{"formula": "fourth transition state in the aqueous cleavage of the Ge-O bond of GeF3-OGe(OH)3 (a cluster model of GeO2) by H3PO4", "case": "3 further explicit waters, etchant at 1 mol/L, associative path; at this point: Ge-O breaks", "xc": "B3LYP-D4/C-PCM", "Ge-O distance (bond to the leaving group) [Å]": 2.557, "magnitude of the imaginary frequency [cm-1]": 46}
{"formula": "SiHI3 adsorbate on a Si/Ti-terminated (131) slab of C54-type TiSi2 (bulk axes a < b < c)", "xc": "rev-vdW-DF2", "remark": "an adsorbate has partly split; some starts fell apart, so it may be short-lived", "shortest bond from adsorbate I to surface Ti [Å]": 2.88, "shortest bond from adsorbate Si to surface Ti [Å]": 2.62, "shortest bond from adsorbate Si to surface Si [Å]": 2.92, "longest I-Si bond length within the adsorbate [Å]": 2.99, "Si-H bond length within the adsorbate [Å]": 1.50}
{"formula": "protonolysis reaction ZrF4(g) + CH3OH(g) → Zr(CH3O)F3(g) + HF(g)", "xc": "PBE0-D3(BJ)//ωB97X-D3(BJ)", "remark": "the same calculation in ωB97M-V missed its lab check on activation energies; the saddle lies below the separated products", "activation enthalpy at 298 K (from separated reactants, singlet path) [kJ/mol]": -6.1}
{"formula": "indium-doped tetragonal Hf0.5Zr0.5O2 (space group P42/nmc) with In on 18.8% of its cation sites and compensating vacancies on 4.69% of its O sites", "case": "0 GPa, Hf13Zr13In6O61 quasirandom supercell, single configuration", "xc": "r2SCAN", "remark": "not checked against measurements; the tetragonal cell is distorted, and is tetragonal only on average; nearer to cubic than to tetragonal", "shortest edge of the pseudocubic cell [Å]": 5.116, "middle edge of the pseudocubic cell [Å]": 5.116, "longest edge of the pseudocubic cell [Å]": 5.136}